DFT results

Task: estimate the RPBE at r2SCAN's lattice result for a pair made of a F-for-O substitution and a B-for-Mg substitution (FO–BMg) in B1 MgO (defect charge +2, Cs point symmetry).
Answer: mean separation of the defect's boron atom from 3 neighbouring oxygen atoms 1.415 angstrom and mean separation of the defect's fluorine atom from 3 neighbouring magnesium atoms 2.121 angstrom